First-principles data

Mg3TiRh4 [P4/mmm], +1.2% uniaxial strain along [001] by PBEsol+DMFT -> long-time d-shell moment in the paramagnet (maximum over sites) 0.083 Bohr magnetons, largest instantaneous d-shell magnetic moment 1.542 Bohr magnetons, mass enhancement factor 1.112
FeAu9Cu2 [P4/mmm, tetragonal], constrained to the FePt9Cu2 lattice by PBEsol -> average nearest-neighbour interatomic distance 2.714 Å, avg. NN distance at the Au site (12 neighbors) 2.718 Å
Ba4AsSe3 [Pm-3m, cubic] by LDA -> theoretical band gap 0.00 eV
Fe3GeO4 [I-42m, tetragonal], at p = 1.5 GPa by HSE06 (remark: not the ground state) -> mean density of states in a window of roughly ±0.2 eV centred on EF 0.154 states/eV per atom, spin polarization near the Fermi level -100 %, largest local magnetic moment (spin contribution) 3.765 Bohr magnetons
Rb2KCrI6 [P-3m1, trigonal] by r2SCAN0 -> largest local magnetic moment (spin contribution) 3.341 Bohr magnetons
CsRbCdNiF6 [F-43m, cubic], ferromagnetic (001) planes stacked antiferromagnetically by r2SCAN -> largest local magnetic moment (spin contribution) 1.756 Bohr magnetons, total energy relative to the FM-initialised calculation -5.04 meV per Ni atom
N2O [Pnma, orthorhombic], at p = 6 GPa by LDA (remark: doubtful) -> mh* (harmonic average over directions) 3.404 mₑ
Mg3P2O8 [Cmce, orthorhombic], biaxially strained by -1% in the (001) plane by r2SCAN -> distance from P to its farthest first-shell neighbor 1.592 Å, strain perpendicular to the (001) plane 0.691 %
BaRuO4 [I41/amd, tetragonal] by OFR2 -> largest local magnetic moment (spin contribution) 1.012 Bohr magnetons
VRe [P21/m, monoclinic], sheared by +3% between the [010] and [100] axes by r2SCAN -> theoretical band gap 0.00 eV
Cr4Zn2CP [P-3m1, trigonal] by r2SCAN (remark: doubtful: it relaxed to a cell whose proportions differ from the given one's by over 8%) -> ΔHf 0.10 eV atom⁻¹
VNb [Pmm2, orthorhombic] by PBEsol (remark: without LO-TO splitting) -> ω_max(Γ) 254 1/cm
SrGe3Te4 [Pm, monoclinic] by rVV10 (remark: doubtful) -> CBM effective mass 0.26 mₑ
FeAlGe [P42/mmc, tetragonal] by r2SCAN -> theoretical density 5.970 g cm⁻³, average nearest-neighbour interatomic distance 2.414 Å, a 4.018 Å, length of lattice vector c 5.358 Å, minimum distance from Fe to any other atom 2.414 Å
Zr3NiGe2Si2 [Pmm2, orthorhombic] by r2SCAN -> V/N 17.2 Å^3/atom
SnMoS4 [P2/m] by optB88-vdW -> lowest zone-centre optic mode frequency (negative when imaginary) -69.17 1/cm